## low-density amorphous InGaZnO₄ (5.24 g/cm³), Zn atom (neighbours O at 1.84, 1.86, 2.07 and 2.13 Å; nearest metal Zn at 3.13 Å; 2.41 Å from the defect) at interstitial H (charge +1; as a hydroxyl; nearest metals Zn at 2.4 Å, Zn at 2.5 Å, In at 2.7 Å, Ga at 3.5 Å and In at 3.6 Å)
r²SCAN results
remark: not checked against measurements; a learned potential made the glass; without the cell's charged background, about 0.2 eV higher per unit of positive charge; with the core hole its sign may differ
initial-state Zn 1s core-level binding energy shift relative to the Zn average in the defect-free film: -0.09 eV
defect-induced initial-state shift in the Zn 1s binding energy of the same atom: 0.78 eV